First-principles data

formula  space group  case  functional  result
orthorhombic ordered Cu3Sn0.5Ge0.5  Pmm2  -  DFT (r2SCAN)  formation energy per atom 0.04 eV atom⁻¹
orthorhombic I5 In3 Sn1  P2_12_12_1  (0 1 2) facet  r2SCAN+rVV10  surface formation energy 0.23 J m⁻²